First-principles data

## CsInSiO4 (#44)
r2SCAN meta-GGA results
occupation n_3p per Si atom: 0.9
barycentre of the filled part of the Si 3p band referenced to the valence band edge Ev: -3.68 eV
occupation n_2p per O atom: 5.1
barycentre of the filled part of the O 2p band referenced to the valence band edge Ev: -1.93 eV

## C14H14O4 (P-1)
r2SCAN+rVV10 results
occupation n_2p per C atom: 2.7
barycentre of the filled part of the C 2p band referenced to the valence band edge Ev: -5.73 eV
occupation n_1s per H atom: 0.7
barycentre of the filled part of the H 1s band referenced to the valence band edge Ev: -6.37 eV
occupation n_2p per O atom: 4.4
barycentre of the filled part of the O 2p band referenced to the valence band edge Ev: -5.15 eV

## C10H8N2O4 (#15)
r2SCAN+rVV10 results
occupation n_2p per C atom: 2.7
barycentre of the filled part of the C 2p band referenced to the valence band edge Ev: -4.72 eV
occupation n_1s per H atom: 0.7
barycentre of the filled part of the H 1s band referenced to the valence band edge Ev: -5.25 eV
occupation n_2p per O atom: 4.5
barycentre of the filled part of the O 2p band referenced to the valence band edge Ev: -3.10 eV

## Bi2Sb2Te3Se3 (#160)
r2SCAN+rVV10 results
occupation n_5s per Te atom: 1.9
barycentre of the filled part of the Te 5s band referenced to the valence band edge Ev: -11.02 eV
occupation n_5p per Te atom: 4.2
barycentre of the filled part of the Te 5p band referenced to the valence band edge Ev: -2.53 eV
occupation n_4p per Se atom: 4.6
barycentre of the filled part of the Se 4p band referenced to the valence band edge Ev: -2.80 eV

## SbSe6IF6 (P2/c)
r2SCAN+rVV10 results
occupation n_5s per Sb atom: 0.6
barycentre of the filled part of the Sb 5s band referenced to the valence band edge Ev: -9.57 eV
occupation n_5p per Sb atom: 0.8
barycentre of the filled part of the Sb 5p band referenced to the valence band edge Ev: -6.44 eV
occupation n_4p per Se atom: 3.8
barycentre of the filled part of the Se 4p band referenced to the valence band edge Ev: -2.67 eV

## C8H12IN3 (#2)
r2SCAN+rVV10 results
occupation n_5p per I atom: 5.8
barycentre of the filled part of the I 5p band referenced to the valence band edge Ev: -0.20 eV

## Ca3Au2Zn9 (#71)
r2SCAN meta-GGA results
occupation n_5d per Au atom: 9.8
occupied Au 5d band center relative to the Fermi level: -4.93 eV
occupation n_3d per Zn atom: 10
occupied Zn 3d band center relative to the Fermi level: -7.53 eV

## LaMnNiP2 (I-4m2)
r2SCAN meta-GGA results
occupation n_5d per La atom: 2.2
occupation n_4f per La atom: 0.2
occupied La 4f band center relative to the Fermi level: -2.00 eV
occupation n_3d per Mn atom: 5.7
occupied Mn 3d band center relative to the Fermi level: -3.22 eV
occupation n_3d per Ni atom: 8.9

## Ba6IrPtAu2 (#146)
r2SCAN meta-GGA results
occupation n_5d per Au atom: 9.9
occupied Au 5d band center relative to the Fermi level: -4.63 eV

## ordered Sr0.5Ca0.5Zn (#225)
r2SCAN meta-GGA results
occupation n_3d per Zn atom: 10
occupied Zn 3d band center relative to the Fermi level: -7.17 eV

## Nb2Fe2BiSb (#6)
r2SCAN meta-GGA results
occupation n_6p per Bi atom: 3.5
barycentre of the filled part of the Bi 6p band referenced to the valence band edge Ev: -3.65 eV
occupation n_5s per Sb atom: 1.4
barycentre of the filled part of the Sb 5s band referenced to the valence band edge Ev: -10.28 eV
occupation n_5p per Sb atom: 3.5
barycentre of the filled part of the Sb 5p band referenced to the valence band edge Ev: -3.83 eV

## Zr4W2Ga3C3 (#15)
r2SCAN meta-GGA results
occupation n_4p per Ga atom: 2.3
occupied Ga 4p band center relative to the Fermi level: -3.11 eV
occupation n_2p per C atom: 3.2
occupied C 2p band center relative to the Fermi level: -4.53 eV

## La3GeN (#127)
r2SCAN+rVV10 results
occupation n_5d per La atom: 1.9
occupied La 5d band center relative to the Fermi level: -2.00 eV
occupation n_4f per La atom: 0.2
occupied La 4f band center relative to the Fermi level: -2.05 eV
occupation n_4s per Ge atom: 1.4
occupied Ge 4s band center relative to the Fermi level: -7.96 eV

## Ba8Pt5 (#38)
r2SCAN meta-GGA results
occupation n_5p per Ba atom: 6.0
occupied Ba 5p band center relative to the Fermi level: -14.10 eV
occupation n_5d per Pt atom: 9.5
occupied Pt 5d band center relative to the Fermi level: -2.75 eV

## La3Ag2Au (#123)
r2SCAN meta-GGA results
occupation n_5d per La atom: 2.2
occupied La 5d band center relative to the Fermi level: -1.95 eV
occupation n_4f per La atom: 0.2
occupied La 4f band center relative to the Fermi level: -1.70 eV
occupation n_4d per Ag atom: 9.7
occupied Ag 4d band center relative to the Fermi level: -5.04 eV

## Y4Rh2In5 (#10)
r2SCAN meta-GGA results
occupation n_5p per In atom: 2.1
occupied In 5p band center relative to the Fermi level: -2.37 eV